Q: What does revPBE give for BST50 in P4mm ([110] axis strained uniaxially by -0.8%) (remark: doubtful)?
A: The reciprocal of the direction-averaged inverse hole effective mass is 1.191 m0.